First-principles data

With r2SCAN+D3(BJ)-ATM, we obtain for the PtCuAl₄(100) surface [C2/m, #12] (d_slab = 20.2 Å) a calculated bandgap energy of 0.0 eV.
With HISS, we obtain for Be6Mn8Si6O24SeS [P23] (remark: not the ground state) a calculated bandgap energy of 4.7 eV.
Calculations on ZnAlInSiN4 [I-4] with HSE06 yield a calculated bandgap energy of 3.5 eV.
Calculations on the Sc₂AgGa₂(100) surface [P4/mbm, #127] (d_slab = 10.1 Å) with HSE06 yield a calculated bandgap energy of 0.0 eV.